Pd₃Se₈ (space group P2₁) | r²SCAN | K0: 23 GPa
NaHfTa₄Bi (space group P4/nmm) | r²SCAN+rVV10 | K0: 68 GPa
SnTaO₃ (space group Fd-3m) | r²SCAN | K0: 152 GPa
NiCuZn2Sb (space group P3m1) | r²SCAN+rVV10 | K0: 112 GPa
AgMgPS₄ (space group Pna2₁) | r²SCAN+rVV10 | K0: 39 GPa
Sr₅Bi₂Sb₂ (space group Cmce) | r²SCAN+rVV10 | K0: 34 GPa
Co₂AlB₂ (space group Cmmm) | r²SCAN | K0: 229 GPa
Y₃NbO₇ (space group P1) | r²SCAN | K0: 155 GPa
AgMg3GaTe5 (space group C222) | r²SCAN+rVV10 | K0: 42 GPa
RbCr₂Te₄ (space group R-3m) | r²SCAN+D4 | K0: 38 GPa
VReSi₄ (space group Cmmm) | r²SCAN | K0: 223 GPa
Be₂Ti₃O₈ (space group Cmce) | r²SCAN | K0: 181 GPa